Computed values

## β-Si3N4(0001) slab terminated by 6.0 OH and 6.0 NH per square nanometer of surface, surface N atom (bonded to 2 H and 2 Si; donating 2 H bonds to O; 1.3 Å below the adsorbate-free surface's top heavy atom) beside intact adsorbed AlMe2Cl, areal coverage of 0.67 per square nanometer
r²SCAN+rVV10 results
remark: the surface is metastable, as it has a lower form; a bond of the surface opens
N-H bond length (min): 1.03 Å
distance from N to its farthest bonded H neighbor: 1.06 Å
d_N-Si: 1.82 Å
minimum hydrogen–acceptor distance in hydrogen bonds donated to oxygen: 1.63 Å

## GaN(10-10) with one NH2 adsorbed at each top-layer Ga site and one H at each top-layer N site, N atom (in H3N2; bonded to 2 H and N; accepting an H bond from N, donating an H bond to N) of the adsorbed product of the step NH2* + N2H4 → NHNH2* + NH3, areal coverage of 1.01 per square nanometer
r²SCAN+rVV10 results
remark: the product may have lower forms
N-H bond length (min): 1.01 Å
distance from N to its farthest bonded H neighbor: 1.03 Å
d(N–N): 1.44 Å
acceptor···H separation in the H bond accepted from N–H: 1.91 Å
length of the hydrogen bond donated to nitrogen, measured between H and the acceptor: 2.10 Å
Δz above the uppermost heavy atom of the adsorbate-free surface: 0.5 Å